DFT results

At the RPBE on PBEsol geometries level, W-site Ge impurity at the screw dislocation (b = 1/2⟨111⟩) in W (tungsten) (Im-3m, #229) (b = 1/2⟨111⟩, ξ ∥ ⟨111⟩, defect repeated periodically every 8.2 Å along the line) (remark: the same calculation in r2SCAN missed its lab check) shows a defect–dislocation binding energy, positive for attraction of 0.90 eV.